According to r2SCAN+rVV10, As2SeS2 in P21/c has a maximum phonon frequency of 377 cm^-1, a highest zone-center longitudinal optical phonon frequency of 374 cm^-1, an arithmetic mean of the phonon frequencies of 184 cm^-1, a Debye temperature from the first moment of the phonon density of states of 354 K, a largest gap in the phonon spectrum of 29 cm^-1 and a ZPE of 34.3 meV atom⁻¹. According to r2SCAN+U, CrMoF6 in R-3 has a one-dimensional r.m.s. amplitude of vibration of chromium atoms at 0 K of 0.038 Å, a one-dimensional r.m.s. amplitude of vibration of molybdenum atoms at 0 K of 0.034 Å and a one-dimensional r.m.s. amplitude of vibration of fluorine atoms at 0 K of 0.062 Å. According to r2SCAN+rVV10 and r2SCAN, MgCd4Te5 in R3m has a strongest IR peak position of 141 cm^-1, an infrared intensity I_IR of the strongest IR-active phonon of 351 km/mol, a total infrared intensity of 1518 km/mol and a frequency of the highest polar LO mode of 277 cm^-1. At the r2SCAN with spin–orbit coupling level, free carriers (electrons) in Ag2Ga2SeS3 in C2 shows a thermopower at 600 K for a doping level of 1e+18 cm⁻³ of -355 uV/K, a thermopower at 600 K for a doping level of 1e+19 cm⁻³ of -172 uV/K and a thermopower at 600 K for a doping level of 1e+20 cm⁻³ of -55 uV/K. At the r2SCAN+rVV10 level, β-rhenium(IV) chloride in P2/c (at 300 K) shows a median speed of the phonons responsible for heat conduction along the hardest heat-flow direction of 0.91 km s⁻¹ and a median heat-carrier lifetime in the least thermally conductive direction of 11 ps. At the DFT-r2SCAN level, PdTiO4 in Cmmm shows an arithmetic mean of the phonon frequencies of 397 cm^-1, a Debye temperature from the first moment of the phonon density of states of 761 K, a largest gap in the phonon spectrum of 0 cm^-1, a ZPE of 73.8 meV atom⁻¹ and a gravimetric heat capacity at constant volume (298 K) of 0.500 J/g·K. At the HSE06 with spin–orbit coupling level, free carriers (electrons) in InGaS3 in Cmc21 shows a (S²σ/τ)_max at T = 300 K of 5.7 ×10¹⁰ W/(m K² s), a (S²σ/τ)_max at T = 600 K of 18 ×10¹⁰ W/(m K² s) and a (S²σ/τ)_max at T = 900 K of 30 ×10¹⁰ W/(m K² s). At the HSE06 with spin–orbit coupling level, p-type conduction in Ta2NiSe7 in C2/m shows a (S²σ/τ)_max at T = 300 K of 3.3 ×10¹⁰ W/(m K² s), a (S²σ/τ)_max at T = 600 K of 6.4 ×10¹⁰ W/(m K² s) and a (S²σ/τ)_max at T = 900 K of 8.6 ×10¹⁰ W/(m K² s).